Simulation summary

DFT-PBEsol predicts that cubic PbCsI₃ (under 4 GPa pressure) has a unit cell dimension a of 5.945 Å, a ρ_calc of 5.697 g/cm3, a mean NN distance of 3.219 Å, a minimum first-shell coordination distance d_min of I of 2.972 Å, a d_max from I to its first coordination shell of 2.972 Å and a relative change in volume ΔV/V_0 of -14.51 %. Experiment gives PbCsI3 (cubic perovskite, Pm-3m) at ambient pressure a = 6.289 Å.